Simulation summary

Task: estimate the PBEsol result for F on the O site in infinite-layer CaCuO2 (1 in 16).
Answer: substitution energy -1.21 eV

Task: estimate the WC result for the (100) surface of V4Pd in Fmmm (7.7 Å film).
Answer: density of states within about 0.2 eV of the Fermi level 1.276 states/eV per atom